Simulation summary

DFT (PBEsol) run on Fe7GaAl4 [P-3m1] finished: N(E) within ~0.4 eV of EF = 0.824 states/eV per atom, spin polarisation near the Fermi level = -30.31 %, maximum site-projected spin moment = 2.184 μB
vdW-DF-cx run on ordered Sn0.5Ge0.5 [P-4m2], Mn_Sn (site 1 of 2), 1-in-16 replacement finished: N(E) within ~0.4 eV of EF = 0.203 states/eV per atom, spin polarisation near the Fermi level = 10.35 %, total spin magnetic moment of the cell = 3.941 μB, maximum site-projected spin moment = 3.651 μB